Task: estimate the DD-RSH-CAM result for a Ca-for-Dy substitution (Ca(Dy)) in cubic dysprosium sesquioxide (on the 8a site with 6 O neighbours at a mean 2.28 Å).
Answer: distance from the Ca atom to its nearest neighbour, O (charge -1) 2.34 Å and displacement of the Ca atom from the lattice site (charge -1) 0.00 Å

Q: What does r2SCAN give for a Ca-for-In substitution (Ca(In)) in bixbyite diindium trioxide (Ia-3, #206) (on the 24d site with 6 O neighbours at a mean 2.19 Å) (remark: this charge state isn't settled)?
A: The distance from the Ca atom to its nearest neighbour, O (charge +1) is 2.25 Å and the displacement of the Ca atom from the lattice site (charge +1) is 0.20 Å.

Q: What does HSE06 give for Ca on Cu's site in Cu2O (Pn-3m)?
A: The distance from the Ca atom to its nearest neighbour, O (charge +1) is 2.19 Å, the displacement of the Ca atom from the lattice site (charge +1) is 1.02 Å, the distance from the Ca atom to its nearest neighbour, O (charge 0) is 2.18 Å and the displacement of the Ca atom from the lattice site (charge 0) is 1.01 Å.

Task: estimate the r2SCAN result for a Ca-for-Zr substitution (Ca(Zr)) in ferroelectric orthorhombic zirconium(IV) oxide.
Answer: distance from the Ca atom to its nearest neighbour, O (charge -1) 2.23 Å and displacement of the Ca atom from the lattice site (charge -1) 0.07 Å

Task: estimate the HSE06 result for Ca on Zn's site in ZnInGaO4 (R3m) (remark: this charge state isn't settled).
Answer: distance from the Ca atom to its nearest neighbour, O (charge 0) 2.16 Å and displacement of the Ca atom from the lattice site (charge 0) 0.02 Å

Q: What does HSE06 give for a Ca-for-Si substitution (Ca(Si)) in quartz (silicon(IV) oxide) (P3221, #154) (remark: this charge state isn't settled)?
A: The distance from the Ca atom to its nearest neighbour, O (charge +4) is 2.27 Å, the displacement of the Ca atom from the lattice site (charge +4) is 2.39 Å, the distance from the Ca atom to its nearest neighbour, O (charge +3) is 2.09 Å, the displacement of the Ca atom from the lattice site (charge +3) is 2.14 Å, the distance from the Ca atom to its nearest neighbour, O (charge 0) is 2.12 Å and the displacement of the Ca atom from the lattice site (charge 0) is 1.51 Å.

Task: estimate the r2SCAN result for a Ca-for-Zn substitution (Ca(Zn)) in ordered inverse spinel dizinc stannate (P4122, #91) (on the 4c site with 4 O neighbours at a mean 1.99 Å) (remark: this charge state isn't settled).
Answer: distance from the Ca atom to its nearest neighbour, O (charge +1) 2.15 Å and displacement of the Ca atom from the lattice site (charge +1) 0.04 Å

Q: What does DD-RSH-CAM give for a Ca-for-Si substitution (Ca(Si)) in disilicon dinitride oxide (Cmc21, #36) (remark: this charge state isn't settled)?
A: The distance from the Ca atom to its nearest neighbour, O (charge +4) is 2.25 Å, the displacement of the Ca atom from the lattice site (charge +4) is 2.92 Å, the distance from the Ca atom to its nearest neighbour, O (charge +2) is 2.08 Å, the displacement of the Ca atom from the lattice site (charge +2) is 3.03 Å, the distance from the Ca atom to its nearest neighbour, O (charge 0) is 2.06 Å and the displacement of the Ca atom from the lattice site (charge 0) is 1.99 Å.